First-principles data

crystal & space group & case & method & volume [Å³/atom] \\
\hline
rhombohedral Pd$_{3}$CdMgSi & R3m & -0.8% [1$\bar{1}$00] uniaxial strain & MACE-MPA-0 (machine-learned potential) & 16 \\